First-principles data

r2SCAN meta-GGA gives an O atom (bonded to 2 Ga and 1 Zn; 2.94 Å from the defect) at interstitial H (charge +1; as a hydroxyl; nearest metals Ga at 2.3 Å, Zn at 2.4 Å, Zn at 2.5 Å, Ga at 2.6 Å and Zn at 3.2 Å) in amorphous InGaZnO4 (cooled at 3 K/ps) (remark: not checked against measurements; a learned potential made the glass; without the cell's charged background, about 0.2 eV higher per unit of positive charge; with the core hole its sign may differ) an O 1s binding energy shift without final-state effects, relative to the O average in the defect-free film of -0.45 eV and an initial-state oxygen 1s core-electron binding energy minus that of the same atom without the defect of -0.06 eV.
r2SCAN+rVV10//rev-vdW-DF2 gives the dissociation of adsorbed CH$_4$ into adsorbed CH$_3$ and H on Ru(10$\bar{1}$5) (remark: the same calculation in rev-vdW-DF2 missed its lab check) an activation energy from the adsorbed reactant of 0.53 eV and an energy of the activated complex relative to the reactant in the gas phase of 0.09 eV.
r2SCAN+rVV10 predicts that C2H6 adsorbed on bare α-quartz SiO2(0001), closed by siloxane bridges (coverage 0.70 per nm², intact) has a d$_{min}$(H_ads···O_surf), nonbonded of 2.65 Å, a largest change in d(C–H) from the free to the adsorbed molecule of 0.001 Å and a largest change in C-C bond length on adsorption of 0.001 Å.
r2SCAN+rVV10 gives the reaction PH3(g) → PH2* + H* (dissociative adsorption) at the two atoms of one dimer (bare Si and bare Si) on otherwise Cl-covered Si(001)-2×1 (2.36 nm² cell) (remark: this method missed its lab check on barriers) an activation barrier relative to the adsorbed state of 0.68 eV, an apparent barrier referenced to separated reactants of -0.80 eV and a barrier for the reverse reaction of 1.76 eV.